crystal  symmetry  theory  mean plasma frequency [eV]
Al3Ni5Hf5Sb2  C2  r²SCAN, from the Fermi surface  1.19